Calculated properties

r²SCAN gives cubic TiCu₃ intermetallic (Fm3̄m) an E_f of -0.1 eV per atom. SevenNet-l3i5 (machine-learned potential) predicts that Na2H6GeO6 (R-3) (remark: doubtful: it relaxed to a cell whose proportions differ from the given one's by over 8%) has a bulk modulus of 29 GPa. MACE-MPA-0 (machine-learned potential) gives rhombohedral Ti₂Pt₂GeSi (R3m) ((0001) plane strained biaxially by -3%) an elastic strain energy of 26.79 meV/atom and an avg. in-plane stress (+ = tension) of -8.194 GPa. HSE12s gives trigonal dititanium nitride (P3̄m1) (at the lattice parameters of Hf₂N) an electronic density of states near the Fermi level (within about 0.2 eV) of 0.588 states/eV per atom and an average band velocity magnitude at EF of 3.241 10⁵ m/s. r²SCAN predicts that SnSe2O6 (P21/c) (-2.4% biaxial strain in the (100) plane) has an average volume per atom of 15 A^3/atom. HSE predicts that scheelite LuNbO4 (I41/a) has a calculated minimum direct band gap of 5.584 eV. r²SCAN+SOC gives SnPSe (Immm) a calculated minimum direct band gap of 0.712 eV. PBEsol+SOC predicts that cubic TiZn₆Rh intermetallic (Fm3̄m) (remark: doubtful: it includes the strain energy of another functional's geometry) has an E_f of -0.2 eV per atom.